Calculated properties

## glassy InGaZnO₄, O atom (bonded to 2 In and 1 Ga; 2.71 Å from the defect) at an O vacancy (charge +2; the missing O was bonded to 2 In and 1 Zn; nearest metals In at 2.2 Å, Ga at 2.4 Å, Zn at 2.7 Å, Ga at 3.0 Å and In at 3.0 Å)
LAK on r2SCAN geometries results
remark: such values missed their lab check; a learned potential made the glass
¹⁷O quadrupolar coupling constant C_Q: 4.15 MHz

## clean Ru(0001) surface, reaction AlMe2(OiPr) → AlMe(OiPr)* + Me* (AlMe2(OiPr) = isopropoxodimethylaluminium) at a full inhibitor layer of butanethiol (bound by BuSH → C4H9S* + ½ H2; 5.7 per nm²), less one molecule per cell,, 1.57 nm² cell
optB88-vdW//r2SCAN+rVV10 results
remark: not checked against measurements
energy of the adsorbed products relative to the separated reactants: -1.19 eV

## α-cristobalite SiO₂(101) surface with 4.9 single silanol groups per nm², band of the rock of CH3 bonded to C (the 2nd highest in wavenumber of 3 such; 2 modes per cell) at the reacting site after the step O-H* + Hf(NEtMe)4 → O-Hf(NEtMe)3* + HNEtMe, 1.6 nm² cell
r2SCAN+rVV10 results
remark: the product may have lower forms
fraction of the band's vibrational character from the assigned motion: 25 %

## H-saturated Si(111) (one H bonded to each top Si atom) after 6.9 H per nm² has been adsorbed, 1.15 nm² cell
r2SCAN+rVV10 results
remark: a rebuilt layer, which a real surface needn't reach; this method missed its lab check on level shifts
VBM position of the slab on the absolute vacuum scale: -5.06 eV
lowest empty electronic level of the slab, measured from vacuum: -3.66 eV

## gas-phase reaction Sn(nBu)Cl3 → SnHCl3 + C4H8, C4H8: 1-butene
transition-state theory on ωB97M(2)//PBE0-D3(BJ) results
remark: not checked against measurements
log10 of the high-pressure-limit unimolecular rate constant k∞ in s⁻¹ at 200 °C: -19.2
log10 of the high-pressure-limit unimolecular rate constant k∞ in s⁻¹ at 300 °C: -13.5
log10 of the high-pressure-limit unimolecular rate constant k∞ in s⁻¹ at 400 °C: -9.5

## H-passivated Ge(001)-(2×1), reaction SiH2Cl2(g) + H* → SiHCl2* + H2(g) (exchange with a surface group; the two bonds swap partners) at a surface Ge atom, 2.56 nm² cell
HSE06-D3(BJ)//r2SCAN+rVV10 results
remark: not checked against measurements
E_ads of the unreacted molecule (negative = bound): -0.39 eV
reaction energy from separated reactants to separated products: -0.59 eV
E(adsorbed products) − E(separated reactants), before desorption: -0.68 eV
desorption energy of the gas-phase product: 0.10 eV

## wurtzite Al₀.₈₃Sc₀.₁₇N with charge-compensating vacancies on 4.17% of cation sites and 4.17% of N sites, stress-free, one quasi-random Al38Sc8N46 cell, uniform polarization reversal through the layered hexagonal structure
HSE06 on r2SCAN+rVV10 geometries results
remark: not checked against measurements
polarization switching barrier: 81.9 meV per formula unit

## amorphous phase of In-Ga-Zn-O with 1:1:4 cation stoichiometry, Ga atom (bonded to 4 O; 3.13 Å from the defect) at an O vacancy holding one H (charge -1; as H on metal; the missing O was bonded to 1 In, 1 Ga and 2 Zn; nearest metals Zn at 1.6 Å, In at 1.6 Å, Zn at 2.1 Å, Zn at 2.4 Å and Ga at 2.9 Å)
HSE06 on r2SCAN geometries results
remark: such values missed their lab check; a learned potential made the glass; it may ionize in a larger cell; metals trap two of the electrons, and in HSE06 such forms are almost never as stable as charge +1
⁷¹Ga C_Q: 8.0 MHz

## a Si dangling bond (backed by two Ge and one O) with Sb in place of the Si near the interface of HfO2/SiO2 on Si0.75Ge0.25(001) strained to Si, 0.4 Å into the Si0.75Ge0.25 from interface 4, the lower (001) face of Si0.75Ge0.25 against SiO2
HSE06 results
remark: one site in one model; not checked against measurements
passivation reaction energy (negative if exothermic) exchanging atoms with rhombohedral Sb and Si (Fermi level at mid-gap of Si0.75Ge0.25): -0.06 eV

## elementary step AlCl2F* → AlClF* + Cl* on the Al-terminated (110) surface of γ-TiAl
harmonic transition-state theory on rev-vdW-DF2 results
remark: this method missed its lab check on barriers
log10 of the forward rate constant in s⁻¹ at 200 °C: 9.4
log10 of the forward rate constant in s⁻¹ at 300 °C: 10.1
log10 of the forward rate constant in s⁻¹ at 400 °C: 10.5
log10 kb (s⁻¹ per site, unit coverages) at 300 °C: 11.8
log10 of the reaction probability per incident gas molecule at 300 °C: 0.0

## amorphous phase of In-Ga-Zn-O with 4:2:3 cation stoichiometry, O atom (of a hydroxyl; neighbours In at 2.20 Å (which has 5 O), In at 2.23 Å (6 O), Zn at 2.31 Å (3 O); H at 0.981 Å; 0.98 Å from the defect) at interstitial H (charge -1; as a hydroxyl; nearest metals Zn at 2.6 Å, In at 2.6 Å, In at 2.7 Å, Ga at 2.8 Å and Ga at 3.1 Å)
HSE06 on r2SCAN geometries results
remark: such values missed their lab check; a learned potential made the glass; it may ionize in a larger cell; metals trap two of the electrons, and in HSE06 such forms are almost never as stable as charge +1
¹⁷O quadrupolar coupling constant C_Q: -5.27 MHz
electric-field-gradient (EFG) asymmetry η: 0.47

## reaction 2 Ru(Me-amd)2(CO)2(g) + 4 SiHCl3(g) → Ru2Si3(s) + SiCl4(g) + 4 CH3NCCH2(g) + 4 HCN(g) + 4 CO(g) + 4 H2(g) + 8 HCl(g), Me-amd: N,N'-dimethylacetamidinate
CCSD(T) with measured sublimation enthalpies and rev-vdW-DF2's formation energy of the solid results
ΔH(298 K) of reaction: 16.73 eV

## adlayer of acac on Si-terminated PtSi(011) (axes b < a < c), 1.58 nm² cell, acac: acetylacetonate
RPBE//rev-vdW-DF2 results
remark: not checked against measurements; lies above a mixture of thinner and denser layers in rev-vdW-DF2
adlayer formation energy per adsorbate at 3.2 nm⁻², from CH₄(g), H₂O(g) and H₂(g): 5.68 eV

## an adlayer of atomic Si on Ru/Si-terminated CsCl-type RuSi(110), 0.97 nm² cell
rev-vdW-DF2 results
remark: not checked against measurements; lies above a mixture of thinner and denser layers in rev-vdW-DF2
ΔEf per adsorbate at 4.1 nm^-2 vs. SiH₄(g) and H₂(g), mean: -0.32 eV
ΔEf per adsorbate at 6.2 nm^-2 vs. SiH₄(g) and H₂(g), mean: -0.31 eV
ΔEf per adsorbate at 8.2 nm^-2 vs. SiH₄(g) and H₂(g), mean: -0.34 eV

## O vacancy decorated with 2 H atoms near the amorphous Al₂O₃/amorphous In₃GaZn₂O₈ interface, 0.4 Å into the amorphous Al2O3 from interface 1
HSE06 results
remark: one site in one model; shallow levels aren't counted; the passivant doesn't stay bonded at the defect
thermodynamically stable charge state for all Fermi levels in the gap of amorphous In₃GaZn₂O₈: 4 e

## amorphous ternary oxide containing indium and gallium in a mole ratio of 1 to 5, Ga atom (neighbours O at 1.84, 1.89, 1.96, 2.00 and 2.03 Å; nearest metal Ga at 3.07 Å; 2.43 Å from the defect) at interstitial H (charge +1; as a hydroxyl; nearest metals Ga at 2.3 Å, Ga at 2.4 Å, Ga at 2.5 Å, Ga at 2.8 Å and Ga at 3.4 Å)
r2SCAN results
remark: such values missed their lab check; a learned potential made the glass; includes a lasting rearrangement of the glass
⁷¹Ga C_Q: -17.9 MHz
electric-field-gradient (EFG) asymmetry η: 0.65

## Cl on O's site in amorphous In-Ga-Zn oxide (In:Ga:Zn = 2:1:1), at an O site originally bonded to In at 2.10 Å, In at 2.17 Å, In at 2.19 Å, In at 2.38 Å
HISS results
remark: a learned potential made the glass; not checked against measurements; one site in one model
transition level ε(+1/−1) measured down from the CBM: 0.16 eV

## rs-AlN with 33.3 cation% Mg and 16.7 cation% V, stress-free, one quasi-random Al24Mg16V8N48 cell
LDA results
remark: not checked against measurements
a: 4.115 Å

## Cu (No. 225), (111) cleavage through a layer of interstitial B, 4.52 B per nm² or 1 per 4 primitive cells of the plane, neutral cell, cut between atomic planes 2.06 Å apart, with B on the relaxed surface after cleaving
r2SCAN results
Bader charge on B: -0.20 e
d_min(B-Cu): 1.917 Å
signed perpendicular distance Δz of B above the outermost atom of the host: -1.52 Å

## amorphous phase of In-Ga-Zn-O with 10:1:1 cation stoichiometry, Zn atom (bonded to 3 O; to 4 O without the defect; 2.94 Å from the defect) at interstitial H (charge -1; as a hydroxyl; nearest metals In at 2.6 Å, Zn at 2.6 Å, In at 2.7 Å, In at 2.8 Å and Zn at 2.9 Å)
r2SCAN results
remark: not checked against measurements; a learned potential made the glass; it may ionize in a larger cell; metals trap two of the electrons, and in HSE06 such forms are almost never as stable as charge +1; without the cell's charged background, about 0.2 eV higher per unit of positive charge; with the core hole its sign may differ
initial-state chemical shift of the Zn 1s binding energy from its mean in the defect-free film: 0.56 eV
initial-state chemical shift of the Zn 1s XPS binding energy from the same atom's defect-free value: 0.30 eV

## ordered Hf₀.₅Zr₀.₅O₂ (No. 7), Cu_Hf center, polar orthorhombic phase, Hf and Zr in alternate (001) planes, charge +1, spin 2, about C1 symmetry
DD-PBE0 on HSE06 geometries results
remark: this charge is never the stable one; a lower, rearranged state exists
summed spin population Σρ(Cu): 0.99 electrons
summed spin population Σρ(Hf): -0.02 electrons
summed spin population Σρ(O): 3.06 electrons
summed spin population Σρ(Zr): -0.03 electrons

## GaN (No. 186), wurtzite structure, in shear on (0001) along [1-100], other stresses relaxed
RPBE results
shear force per unit deformed area at 1.4% shear strain: 1.22 GPa
shear force per unit deformed area at 3.5% shear strain: 3.03 GPa
shear force per unit deformed area at 7% shear strain: 5.96 GPa
shear force per unit deformed area at 10.5% shear strain: 8.70 GPa
shear force per unit deformed area at 14% shear strain: 11.2 GPa
shear force per unit deformed area at 17.5% shear strain: 13.4 GPa

## the gas-phase dissociation Ru(C2Me2)(CO)4⁺ → Ru(CO)4⁺ + MeC≡CMe, C2Me2: 2-butyne
ωB97M-V//ωB97X-D3(BJ) results
remark: not checked against measurements; far from the other functionals
ΔE_diss(0 K): 1.24 eV

## clean W(110) surface, reaction MoO2Cl2 → MoO2Cl* + Cl* at a full inhibitor layer of bis(dimethylamino)dimethylsilane (bound by SiMe2(NMe2)2 → SiC4H12N* + C2H6N*; 1.3 per nm²), 1.48 nm² cell
optB88-vdW//r2SCAN+rVV10 results
remark: not checked against measurements; other bonds change too
energy of the adsorbed products relative to the separated reactants: -3.75 eV